With r2SCAN+U, we obtain for the chromium titanium vanadium oxide Cr<sub>2</sub>TiV<sub>2</sub>O<sub>10</sub> in P-1 a bulk modulus of 91 GPa.
With r2SCAN, we obtain for Ru<sub>6</sub>Ag<sub>7</sub>Ge<sub>2</sub>Si<sub>3</sub> in P4/mmm a bulk modulus of 161 GPa.
With r2SCAN+rVV10, we obtain for Mo<sub>2</sub>SiSe<sub>4</sub>S<sub>2</sub> in P-3m1 a bulk modulus of 49 GPa.
With r2SCAN, we obtain for LuRh<sub>2</sub>In intermetallic in Fm-3m a bulk modulus of 154 GPa.
With r2SCAN, we obtain for Ag<sub>2</sub>GaBSe<sub>4</sub> in I-4 a bulk modulus of 66 GPa.
Calculations on the magnesium hafnium nitride Mg<sub>2</sub>HfN<sub>2</sub> in P-3m1 with r2SCAN+rVV10 yield a bulk modulus of 127 GPa.
Calculations on Ru2Al4Si in Pnma with r2SCAN yield a bulk modulus of 147 GPa.
With r2SCAN, we obtain for Na2ZnPbSn4 in P1 a bulk modulus of 36 GPa.
With r2SCAN, we obtain for the iron cobalt phosphide Fe<sub>2</sub>CoP<sub>6</sub> in P-1 a bulk modulus of 183 GPa.
Calculations on cadmium tin phosphide in Pna2<sub>1</sub> with r2SCAN yield a bulk modulus of 64 GPa.
With r2SCAN+rVV10, we obtain for the rubidium silver gallium sulfide Rb<sub>3</sub>Ag<sub>2</sub>GaS<sub>4</sub> in P2<sub>1</sub>/c a bulk modulus of 21 GPa.
Calculations on Sc<sub>6</sub>Ni<sub>7</sub>Ga<sub>16</sub> intermetallic in Fm-3m with r2SCAN yield a bulk modulus of 118 GPa.
With r2SCAN, we obtain for Fe4AlSi3 in Im-3m a bulk modulus of 263 GPa.
Calculations on CsGaSb3As in Pnma with r2SCAN+rVV10 yield a bulk modulus of 28 GPa.
Calculations on Rb<sub>2</sub>CdGeS<sub>4</sub> in Pca2<sub>1</sub> with r2SCAN+rVV10 yield a bulk modulus of 28 GPa.
Calculations on In<sub>3</sub>AlGeSiAs<sub>4</sub> in Pmn2<sub>1</sub> with r2SCAN+rVV10 yield a bulk modulus of 67 GPa.
With PBEsol, we obtain for Ta<sub>8</sub>MoGa<sub>2</sub>Sn intermetallic in Cccm a bulk modulus of 196 GPa.
Calculations on Pt5Ge2 in C2/c with r2SCAN yield a bulk modulus of 193 GPa.
With r2SCAN+rVV10, we obtain for NaSr<sub>2</sub>SbS<sub>4</sub> in Cm a bulk modulus of 39 GPa.
With r2SCAN, we obtain for NiSc4N4 in I4/mmm a bulk modulus of 200 GPa.
Calculations on In2Au3Pr in P-3m1, No. 164 with PBEsol yield a bulk modulus of 92 GPa.
Calculations on L21 Pd<sub>2</sub>HfAl with r2SCAN yield a bulk modulus of 169 GPa.
With r2SCAN+U, we obtain for the vanadium tungsten oxide V<sub>2</sub>W<sub>2</sub>O<sub>11</sub> in P-1 a bulk modulus of 81 GPa.
Calculations on VCrGa<sub>2</sub> intermetallic in I4/mmm with PBEsol yield a bulk modulus of 137 GPa.
Calculations on the hafnium zirconium nitride HfZrN<sub>2</sub> in P4/mmm with r2SCAN yield a bulk modulus of 273 GPa.
Calculations on Sr3Cu2O5 in Immm with r2SCAN+U yield a bulk modulus of 113 GPa.
With r2SCAN, we obtain for the tungsten palladium selenide W<sub>5</sub>Pd<sub>4</sub>Se in P4/mmm a bulk modulus of 232 GPa.
With r2SCAN+rVV10, we obtain for neodymium oxybromide in P4/nmm a bulk modulus of 51 GPa.
With PBEsol, we obtain for the calcium tantalum nitride Ca<sub>6</sub>Ta<sub>7</sub>N<sub>14</sub> in R-3 a bulk modulus of 202 GPa.
With r2SCAN+rVV10, we obtain for GeSiN<sub>2</sub> in P3m1 a bulk modulus of 88 GPa.
Calculations on Lu<sub>2</sub>Be<sub>2</sub>CoGaO<sub>8</sub> in P2<sub>1</sub>/c with r2SCAN yield a bulk modulus of 195 GPa.
Calculations on Pb3Sn2 in Cmcm with r2SCAN yield a bulk modulus of 44 GPa.